Simulation summary

Compound; Symmetry; Method; Result
tetragonal Fe3Co4Si; I-4m2; DFT (r2SCAN); "Wulff-shape surface energy Σγ_hkl A_hkl/ΣA_hkl 2.417 J/m²; flatness of the Wulff polyhedron 1.03; particle elongation (Gibbs–Wulff construction) 1; ECS sphericity 0.96; 5 nm particle formation energy 0.048 eV/atom"
orthorhombic CaTiO3; Pnma; DFT (r2SCAN); "Wulff-shape surface energy Σγ_hkl A_hkl/ΣA_hkl 1.18 J/m²; area fraction of the dominant facet family in the Wulff shape 46 %; flatness of the Wulff polyhedron 1.003; particle elongation (Gibbs–Wulff construction) 1; ECS sphericity 0.94; 5 nm particle formation energy -3.342 eV/atom"
trigonal HfTaN; P3m1; DFT (r2SCAN); "Wulff-shape surface energy Σγ_hkl A_hkl/ΣA_hkl 2.29 J/m²; area fraction of the dominant facet family in the Wulff shape 76.8 %; flatness of the Wulff polyhedron 1; particle elongation (Gibbs–Wulff construction) 1.15; ECS sphericity 0.88; 5 nm particle formation energy -0.925 eV/atom"
orthorhombic Hf3B4; Immm; DFT (PBEsol); "Wulff-shape surface energy Σγ_hkl A_hkl/ΣA_hkl 2.81 J/m²; area fraction of the dominant facet family in the Wulff shape 41.2 %; flatness of the Wulff polyhedron 1.32; particle elongation (Gibbs–Wulff construction) 1.03; ECS sphericity 0.92; 5 nm particle formation energy -0.645 eV/atom"